Simulation summary

Crystal; Space group; Method; E_form [eV/atom]
calcium gallium germanide Ca2GaGe; #38; r2SCAN meta-GGA; -0.70
rubidium cadmium arsenide Rb2Cd5As4; #63; r²SCAN+rVV10; -0.40
LaAl2Si2; P-3m1; r2SCAN meta-GGA; -0.46
HgSiN2; Pna21; r2SCAN meta-GGA; -0.34
tin vanadium oxide SnVO4; #109; r²SCAN+U; -2.18
Ag2CdGeSe4; #33; HSE06 hybrid DFT; -0.42
lanthanum molybdenum nitride LaMoN3; #15; r2SCAN meta-GGA; -1.11
nickel ruthenium fluoride NiRuF6; #148; r²SCAN+U+rVV10; -2.10
strontium zinc osmium oxide Sr2ZnOsO6; #87; r2SCAN meta-GGA; -2.15
thallium vanadium oxide TlV3O9; #15; r2SCAN meta-GGA; -2.16
intermetallic CaMg4Zn; #51; r2SCAN meta-GGA; -0.10
Chevrel-phase Mo3Se4; -; r2SCAN meta-GGA; -0.60
CaZnOS; #186; r2SCAN meta-GGA; -2.10
barium uranium nitride Ba4UN4; #12; r2SCAN meta-GGA; -1.04
terbium titanium oxide Tb2TiO5; #62; r²SCANh; -3.78
lanthanum beryllium oxide La2Be2O5; #15; r²SCANh; -3.39
barium hafnium oxide Ba3Hf2O7; #139; r²SCAN+rVV10; -3.59
Mn5Co6Al; Cmmm; r2SCAN meta-GGA; -0.20
tin oxide Sn2O3; #148; optB86b-vdW; -1.60
HfZrN2; R-3m; r2SCAN meta-GGA; -1.92
iron nickel hydride Fe3Ni4H; #107; r2SCAN meta-GGA; -0.07
intermetallic CrPtAl; #194; r2SCAN meta-GGA; -0.73
barium thorium arsenide BaTh3As4; #194; r²SCAN+rVV10; -1.59
calcium zirconium oxide Ca3Zr2O7; #139; r2SCAN meta-GGA; -3.36
intermetallic Pm2AgHg; #225; r²SCAN+rVV10; -0.44
lanthanum iridium germanide LaIrGe3; #107; r2SCAN meta-GGA; -0.77
Mg3TaIr4; Im-3m; r2SCAN meta-GGA; -0.57
Ba2Nb2O7; P-1; r2SCAN meta-GGA; -3.09
yttrium ruthenium selenide Y6RuSe5; #12; HSE06 hybrid DFT; -1.73
Ga5As3Te3; Pmm2; rev-vdW-DF2; -0.30
zirconium nickel germanide Zr2NiGe2; #12; r2SCAN meta-GGA; -0.85
Mg3V2O8; C2/m; r²SCAN+rVV10; -2.75